{"compound": "an N dangling bond (backed by two Si) with added H near the interface of nitrided SiO2 on Si(001)", "system": "2.0 Å into the amorphous SiO2 from interface 2", "method": "HISS", "remark": "one site in one model; shallow levels aren't counted; a lower structure may be missing", "stable charge q for E_V ≤ E_F ≤ E_C of Si [e]": 0.00}
{"compound": "interstitial O near the interface of Si4O5N2 on Si(001)", "system": "0.5 Å into the Si from interface 2, bonded to 2 Si at charge 0", "method": "TASK", "remark": "one site in one model; shallow levels aren't counted", "stable charge q for E_V ≤ E_F ≤ E_C of Si [e]": 0.00}
{"compound": "interstitial H near the Si(111)/Si3N4 interface", "system": "site in a-Si3N4 at 3.3 Å from interface no. 1, bound to 1 N in the +1 state and to 1 Si in the -1 state", "method": "r2SCAN meta-GGA", "remark": "one site in one model; shallow levels aren't counted", "stable charge q for E_V ≤ E_F ≤ E_C of Si [e]": 1}
{"compound": "Si dangling bond (backed by two Si and one O) with added CH3 near the interface of HfO2/SiO2 on Si(001)", "system": "0.6 Å inside the Si from interface 1, where its top (001) surface meets SiO2", "method": "HISS", "remark": "one site in one model; shallow levels aren't counted; a lower structure may be missing", "stable charge q for E_V ≤ E_F ≤ E_C of Si [e]": 0.00}
{"compound": "near-interface Si2O≡Si• center with added H in Al2O3/Si(001)", "system": "0.6 Å from the bottom Al2O3/Si(001) interface (interface 2), on the Si side", "method": "HSE06 hybrid DFT", "remark": "one site in one model; shallow levels aren't counted; a lower structure may be missing", "stable charge q for E_V ≤ E_F ≤ E_C of Si [e]": 0.00}
{"compound": "interstitial H near the Si(001)/HfO2 interface", "system": "0.3 Å into the Si from interface 1, the upper (001) face of Si against HfO2, bonded to 1 O at charge +1, bonded to 2 Hf at charge -1", "method": "HSE06 hybrid DFT", "remark": "one site in one model; shallow levels aren't counted; its depth differs with its charge", "stable charge q for E_V ≤ E_F ≤ E_C of Si [e]": 1}
{"compound": "interface between Si2N2O and Si(001)", "system": "Si dangling bond (backed by three Si, a centre of the Pb family) with added H near the interface, 0.9 angstroms inside the silicon from interface 1", "method": "HSE06 hybrid DFT", "remark": "one site in one model; shallow levels aren't counted; a lower structure may be missing", "stable charge q for E_V ≤ E_F ≤ E_C of Si [e]": 0.00}
{"compound": "O vacancy near the interface of ZrO2/SiO2 on Si(001)", "system": "in amorphous SiO2, 2.2 Å from interface 1 with the upper Si(001) face, site coordinated by 2 Si", "method": "r2SCAN meta-GGA", "remark": "one site in one model; shallow levels aren't counted", "stable charge q for E_V ≤ E_F ≤ E_C of Si [e]": 0.00}